Simulation summary

formula & symmetry & system & functional & result \\
\hline
inverse spinel MgGa$_{2}$O$_{4}$ & Imma & - & PBEsol & length of lattice vector a 5.826 Å; length of lattice vector b 5.916 Å; c lattice constant 8.258 Å \\
La2TaNbO8 & P2 & neutral La vacancy (site 2 of 2), 24-atom cell & r2SCAN & calculated max. energy gap near E$_{F}$ 2.328 eV; calculated E$_{LUMO}$ − E$_{HOMO}$ 1.043 eV \\